When Cs3NaAu4 [Pm-3m, cubic] is calculated with PET-MAD-S 1.6 (machine-learned potential), the GH is 6.33 GPa, the Hill-averaged Young's modulus is 16.30 GPa, the single-crystal elastic constant C11 is 32.79 GPa, the single-crystal elastic constant C12 is 2.72 GPa, the single-crystal elastic constant C44 is 3.23 GPa and the ν (Hill average) is 0.287. When ZnWN2 [P63/mmc, hexagonal] is calculated with PET-OMAD-S (machine-learned potential), the GH is 87.15 GPa, the Hill-averaged Young's modulus is 236.3 GPa, the single-crystal elastic constant C11 is 512.2 GPa, the single-crystal elastic constant C12 is 215.4 GPa, the single-crystal elastic constant C13 is 138.8 GPa and the single-crystal elastic constant C33 is 458.5 GPa. We ran PET-OMAD-S (machine-learned potential) on CsKCd2As2 [P4mm] and found that its GH is 14.05 GPa, its Hill-averaged Young's modulus is 34.55 GPa, its single-crystal elastic constant C11 is 54.00 GPa, its single-crystal elastic constant C12 is 10.06 GPa, its single-crystal elastic constant C13 is 12.76 GPa and its single-crystal elastic constant C33 is 24.36 GPa. When CdB2O4 [Cccm, orthorhombic] is calculated with GGA-PBEsol, the GH is 56.46 GPa, the Hill-averaged Young's modulus is 147.9 GPa, the ν (Hill average) is 0.310, the vL (polycrystal) is 6.388 km s⁻¹ and the isotropic aggregate VS is 3.353 km s⁻¹. When Hf3NbC4 [Pm-3m, cubic] is calculated with PET-OMAD-S (machine-learned potential), the GH is 164.8 GPa, the Hill-averaged Young's modulus is 404.7 GPa, the single-crystal elastic constant C11 is 553.1 GPa, the single-crystal elastic constant C12 is 95.26 GPa, the single-crystal elastic constant C44 is 131.9 GPa and the ν (Hill average) is 0.228. When Al6N2P2SbAs [P1, triclinic] is calculated with PET-OMAD-S (machine-learned potential), the GH is 44.92 GPa, the Hill-averaged Young's modulus is 116.2 GPa, the largest normal-mode wavenumber at the simulation cell's Brillouin-zone center is 655.8 1/cm, the enthalpy of mixing ΔH_mix from the Cm end members Al3NPSb and Al3NPAs is 10.97 meV atom⁻¹, the ν (Hill average) is 0.294 and the vL (polycrystal) is 6.634 km s⁻¹. We ran MACE-MPA-0 (machine-learned potential) on Ca2Cu3Sb [R-3m, rhombohedral] (remark: doubtful: it relaxed to a cell whose proportions differ from the given one's by over 8%) and found that its GH is 19.48 GPa, its Hill-averaged Young's modulus is 51.23 GPa, its single-crystal elastic constant C11 is 103.6 GPa, its single-crystal elastic constant C12 is 37.69 GPa, its single-crystal elastic constant C13 is 42.36 GPa and its single-crystal elastic constant C33 is 38.49 GPa. We ran PET-OMAD-S (machine-learned potential) on MoAl7 [P2/m, monoclinic] and found that its GH is 48.06 GPa, its Hill-averaged Young's modulus is 125.0 GPa, its ν (Hill average) is 0.300, its vL (polycrystal) is 6.669 km s⁻¹, its isotropic aggregate VS is 3.562 km s⁻¹ and its Debye characteristic temperature from elastic data is 474.0 K. When LiYCl4 [C2/m, monoclinic] is calculated with PET-MAD-S 1.6+D3(BJ) (machine-learned potential), the GH is 10.15 GPa, the Hill-averaged Young's modulus is 25.61 GPa and the ν (Hill average) is 0.262. When ZrTi2B6 [R-3m, rhombohedral] is calculated with HSE06 hybrid DFT, the GH is 264.9 GPa, the Hill-averaged Young's modulus is 594.7 GPa, the single-crystal elastic constant C11 is 659.5 GPa, the single-crystal elastic constant C12 is 66.54 GPa, the single-crystal elastic constant C13 is 111.9 GPa and the single-crystal elastic constant C33 is 478.1 GPa. When SrNiLiGa [R3m] is calculated with MACE-MPA-0 (machine-learned potential), the GH is 18.28 GPa, the Hill-averaged Young's modulus is 47.46 GPa, the single-crystal elastic constant C11 is 87.39 GPa, the single-crystal elastic constant C12 is 39.22 GPa, the single-crystal elastic constant C13 is 16.44 GPa and the single-crystal elastic constant C33 is 53.21 GPa. When CdHgZnSe3 [Imm2, orthorhombic] is calculated with Stillinger-Weber (force field), the GH is 25.10 GPa, the Hill-averaged Young's modulus is 65.62 GPa, the ν (Hill average) is 0.307, the vL (polycrystal) is 3.715 km s⁻¹, the isotropic aggregate VS is 1.961 km s⁻¹ and the Debye characteristic temperature from elastic data is 220.1 K. When Cs2ScAlTe4 [C2, monoclinic] is calculated with PET-OMAD-S (machine-learned potential), the GH is 5.02 GPa, the Hill-averaged Young's modulus is 13.19 GPa, the largest normal-mode wavenumber at the simulation cell's Brillouin-zone center is 332.8 1/cm, the enthalpy of mixing ΔH_mix from the C2/c end members CsAlTe2 and CsScTe2 is -17.87 meV atom⁻¹, the ν (Hill average) is 0.315 and the vL (polycrystal) is 2.080 km s⁻¹. When In4PAsSb2 [P-4m2, tetragonal] is calculated with GGA-PBEsol, the GH is 22.72 GPa, the Hill-averaged Young's modulus is 59.23 GPa, the single-crystal elastic constant C11 is 84.68 GPa, the single-crystal elastic constant C12 is 26.50 GPa, the single-crystal elastic constant C13 is 39.88 GPa and the single-crystal elastic constant C33 is 70.26 GPa. We ran GGA-PBEsol on MgZn5S4Te2 [Cm] and found that its GH is 26.02 GPa, its Hill-averaged Young's modulus is 68.51 GPa, its ν (Hill average) is 0.317, its vL (polycrystal) is 4.632 km s⁻¹ and its isotropic aggregate VS is 2.400 km s⁻¹. We ran GFN1-xTB (tight binding) on SnGe3Si6 [I-4m2, tetragonal] and found that its GH is 34.23 GPa, its Hill-averaged Young's modulus is 89.49 GPa, its single-crystal elastic constant C11 is 131.0 GPa, its single-crystal elastic constant C12 is 41.46 GPa, its single-crystal elastic constant C13 is 60.44 GPa and its single-crystal elastic constant C33 is 109.4 GPa.